DFT results

DFT (LDA) gives a Pb-on-Al substitution in Ti5ZnAl2 (space group C2/m, no. 12) (1-in-8 replacement) a N(E) within ~0.4 eV of EF of 1.038 states/eV per atom. HSE06+D3 predicts that a sheet of HfSnS4 (space group P21/m, no. 11) (thickness 1 layer) has a valence band maximum below the vacuum level of 7.20 eV. DFT-r2SCAN predicts that an In-on-Au substitution in Pt3Au (space group P4/mmm, no. 123) (In doping level: 25%) (remark: doubtful) has a N(E) within ~0.4 eV of EF of 1.048 states/eV per atom. DFT-r2SCAN predicts that a neutral Co-on-La antisite in La2Co3PtAs4 (space group P-4m2) (30-atom cell, from the pure elements) has a defect formation enthalpy ΔHf of 5.35 eV. MS-B86bl predicts that the (101) surface of Sc2BiO2 (space group I4/mmm) (3.5 Å film) has an E_vac − EF of 3.55 eV. SG4 gives CaPdO3 (space group Cmcm) an electron band mass of 0.97 m_0. DFT-HSE06 gives ordered AlP0.8Sb0.2 (space group I-4, no. 82) a computed largest Eg near the Fermi energy of 2.050 eV and a computed HOMO-LUMO energy gap ΔEHL of 2.050 eV. DFT-HSE06 gives InGa4AsSb4 (space group Cm, no. 8) a computed largest Eg near the Fermi energy of 0.466 eV and a computed HOMO-LUMO energy gap ΔEHL of 0.466 eV.